LaSc5SiSe3S2 (Cm)
functional: GGA-PBEsol
formation energy from the elements: -1.67 eV/atom